Within r2SCAN, a barium-on-strontium substitution in Sr$_{2}$RuTlO$_{6}$ (C2/m) (1 of 6 replaced) (remark: not the ground state) is found to have a lattice constant a of 9.962 Å, a lattice parameter b of 5.799 Å, a c-axis length of 5.840 Å, a doped-site bond distance d$_{avg}$, averaged over the 5 nearest neighbours of 2.759 Å and a change in cell volume per atom of 1.074 %.

AgCd$_{2}$AlSe$_{4}$ (I$\bar{4}$2m) was studied in r2SCAN, where its lattice constant a equals 6.075 Å and its c-axis length equals 11.57 Å.

SrCa$_{2}$Ga$_{2}$ (I4/mmm) was studied in r2SCAN, where its lattice constant a equals 4.893 Å and its c-axis length equals 12.98 Å.

O substituting for C (next to 3 Hf and 3 Nb) in HfTaNb2C4 (R3m) (1 in 16) was studied in r2SCAN, where its lattice constant a equals 3.191 Å, its c-axis length equals 31.28 Å, its doped-site bond distance d$_{avg}$, averaged over the 6 nearest neighbours equals 2.356 Å and its change in cell volume per atom equals 0.002 %.

A titanium-on-indium substitution (next to 3 As and 1 Sb) in InAl$_{2}$As$_{2}$Sb (Pm) (1 of 4 replaced) was studied in r2SCAN, where its lattice constant a equals 7.236 Å, its lattice parameter b equals 4.203 Å, its c-axis length equals 10.40 Å, its doped-site bond distance d$_{avg}$, averaged over the 4 nearest neighbours equals 2.575 Å and its change in cell volume per atom equals -1.340 %.

Within r2SCAN, MnB2TiO6 (R-3) is found to have a lattice constant a of 4.701 Å and a c-axis length of 14.85 Å.

Within r2SCAN, an aluminum-on-platinum substitution in Cr3Si-type V$_{3}$Pt (Al doping level: 25%) is found to have a lattice constant a of 4.777 Å, a doped-site bond distance d$_{avg}$, averaged over the 12 nearest neighbours of 2.640 Å and a change in cell volume per atom of -0.385 %.

Within PBEsol, a magnesium-on-indium substitution in ordered In$_{0.5}$Ga$_{0.5}$S$_{0.5}$Se$_{0.5}$ (P2/m) (1 of 8 replaced) is found to have a lattice constant a of 4.419 Å, a lattice parameter b of 3.841 Å, a c-axis length of 10.51 Å, a doped-site bond distance d$_{avg}$, averaged over the 4 nearest neighbours of 2.647 Å and a change in cell volume per atom of -4.762 %.

A bromine-on-selenium substitution (site 1 of 3) in TaW$_{3}$S$_{2}$Se$_{6}$ (Pmm2) (1 of 12 replaced) was studied in r2SCAN+rVV10, where its lattice constant a equals 3.304 Å, its lattice parameter b equals 12.65 Å, its c-axis length equals 5.727 Å, its doped-site bond distance d$_{avg}$, averaged over the 3 nearest neighbours equals 2.597 Å and its change in cell volume per atom equals -1.820 %.

A (0001) film of Y$_{4}$Ru$_{2}$Ag (thickness t ≈ 8 Å (ordered-cell indices)) was studied in PBEsol, where its lattice constant a equals 4.833 Å, its average nearest-neighbor distance equals 2.943 Å and its thickness between the outermost atoms equals 6.000 Å.

Hf$_{2}$Mo$_{2}$C$_{3}$ (P$\bar{1}$) was studied in r2SCAN, where its lattice constant a equals 3.181 Å, its lattice parameter b equals 5.428 Å and its c-axis length equals 5.581 Å.

Ge substituting for In (site 1 of 3) in In6AlSb7 (I-4m2) (1 in 12) was studied in r2SCAN, where its lattice constant a equals 4.592 Å, its c-axis length equals 45.41 Å, its doped-site bond distance d$_{avg}$, averaged over the 4 nearest neighbours equals 2.743 Å and its change in cell volume per atom equals -0.366 %.

A (001) film of Pd$_{2}$Au$_{5}$Ag$_{2}$ (thickness t ≈ 8 Å (ordered-cell indices)) was studied in PBEsol, where its lattice constant a equals 4.052 Å, its lattice parameter b equals 8.962 Å, its average nearest-neighbor distance equals 2.745 Å and its thickness between the outermost atoms equals 6.820 Å.

Within r2SCAN, NiO$_{2}$F (C222$_{1}$) is found to have a lattice constant a of 5.229 Å, a lattice parameter b of 6.100 Å and a c-axis length of 4.681 Å.

Within PBEsol, a molybdenum-on-tantalum substitution in TaV$_{5}$Rh$_{2}$ (P$\bar{4}$m2) (1 of 4 replaced) is found to have a lattice constant a of 4.764 Å, a c-axis length of 4.829 Å, a doped-site bond distance d$_{avg}$, averaged over the 14 nearest neighbours of 2.771 Å and a change in cell volume per atom of -0.558 %.

Within PBEsol, a strontium-on-lanthanum substitution (next to 1 Bi, 2 Ge and 3 Te) in La$_{4}$GeBiTe$_{2}$ (P2/m) (1 of 16 replaced) is found to have a lattice constant a of 7.838 Å, a lattice parameter b of 4.521 Å, a c-axis length of 7.874 Å, a doped-site bond distance d$_{avg}$, averaged over the 6 nearest neighbours of 3.258 Å and a change in cell volume per atom of 0.605 %.

PtPd4Ni4 (I4/mmm) was studied in r2SCAN, where its lattice constant a equals 8.073 Å and its c-axis length equals 3.658 Å.

A nitrogen-on-oxygen substitution in Li$_{8}$NbO$_{6}$ (R$\bar{3}$) (N doping level: 16.7%) was studied in r2SCAN, where its lattice constant a equals 5.455 Å, its c-axis length equals 15.28 Å, its doped-site bond distance d$_{avg}$, averaged over the 7 nearest neighbours equals 2.053 Å and its change in cell volume per atom equals 1.377 %.

Within r2SCAN, a cadmium-on-aluminum substitution in NbNiAl$_{2}$ (P4/mmm) (1 of 16 replaced) is found to have a lattice constant a of 2.865 Å, a c-axis length of 6.976 Å, a doped-site bond distance d$_{avg}$, averaged over the 4 nearest neighbours of 2.603 Å and a change in cell volume per atom of 1.202 %.

Within r2SCAN+D3(BJ), Nb substituting for Zr (site 2 of 2) in Zr2WMoS8 (Pm) (1 in 8) is found to have a lattice constant a of 5.866 Å, a lattice parameter b of 3.325 Å, a c-axis length of 12.27 Å, a doped-site bond distance d$_{avg}$, averaged over the 6 nearest neighbours of 2.474 Å and a change in cell volume per atom of -0.754 %.

AuCuF$_{6}$ (P2$_{1}$/c) was studied in PBEsol, where its lattice constant a equals 5.375 Å, its lattice parameter b equals 5.503 Å, its c-axis length equals 9.383 Å, its theoretical density equals 5.467 g/cm³, its average nearest-neighbor distance equals 1.951 Å and its β (conventional cell) equals 124.9 degrees.

Within PBEsol, Se substituting for Cd in CdCN2 (R-3m) (1 in 8) is found to have a lattice constant a of 3.528 Å, a c-axis length of 14.51 Å, a doped-site bond distance d$_{avg}$, averaged over the 6 nearest neighbours of 2.444 Å and a change in cell volume per atom of 0.964 %.

A titanium-on-chromium substitution (site 2 of 5) in Nb$_{3}$Cr$_{5}$N$_{4}$ (P4mm) (1 of 20 replaced) was studied in r2SCAN (remark: doubtful), where its lattice constant a equals 3.019 Å, its c-axis length equals 14.67 Å, its mean shortest interatomic distance from the doping site equals 2.147 Å and its change in cell volume per atom equals 0.517 %.

Within PBEsol, a manganese-on-tungsten substitution in D019 WCo$_{3}$ (1 of 6 replaced) is found to have a lattice constant a of 5.024 Å, a c-axis length of 4.026 Å, a doped-site bond distance d$_{avg}$, averaged over the 12 nearest neighbours of 2.483 Å and a change in cell volume per atom of -1.333 %.